rocksalt thorium monocarbide (No. 225) / vdW-DF3-opt2 / net spin moment 0.00 μB/atom
trigonal PbBiInSe3 (No. 156) / DFT-r2SCAN / net spin moment 0.00 μB/atom